Computed values

| Crystal | Symmetry | Functional | Remark | Result |
|---|---|---|---|---|
| CaMgSn | Pnma, No. 62 | r²SCAN | - | ρ_calc 3.77 g/cm³; decomposition energy (negative if stable) -90 meV/atom; cohesive energy 2.99 eV atom⁻¹; N(E_F) 0.04 per eV per atom |
| Ac4Ir6O19 | I23, No. 197 | r²SCAN | - | magnetization M 0.0 μB per atom |
| (112)-oriented tetragonal WO3 surface | P4/nmm, No. 129 | r²SCAN | - | surface energy γ 0.5 J m⁻² |
| MgIrO4 | P21/c | r²SCAN | - | shear elastic modulus 79 GPa; elastic modulus 204 GPa |
| Ti3Ni4Al2 | P-3m1, No. 164 | GGA-PBEsol | - | phonon-limited electrical resistivity at room temperature in the lowest-resistivity direction 113.51 uOhm cm; electrical resistivity anisotropy ratio (max/min) 1.01; electron-phonon resistivity at 77 K in the Ziman approximation 18.29 uOhm cm; phonon-limited (1/ρ)(dρ/dT) at room temperature 0.364 % per K; Drude scattering time τ at room temperature 8.3 fs; PBEsol plasma energy 2.28 eV |
| CsPt4O8 | C2/m, No. 12 | HSE | without scattering by spins | κ_ph(300 K) along a from HSE06 Boltzmann transport calculations 27.60 W/mK; lattice contribution to the thermal conductivity along b at room temperature (Boltzmann transport, HSE06 hybrid functional) 42.62 W/mK; phonon thermal conductivity along c at room temperature from Boltzmann transport calculations with the HSE06 hybrid functional 5.55 W/mK; HSE06-BTE average κ_lat at room temperature with no isotope scattering 24.17 W/mK; largest eigenvalue of the κ_l tensor at room temperature (HSE06 + BTE) 42.62 W/mK |
| LiTi3Te6 | P-31m, No. 162 | DFT-LDA | - | bulk modulus B 37 GPa |
| Pb7GeO16 | Immm, No. 71 | r²SCAN | - | volume per atom 13 Å^3/atom |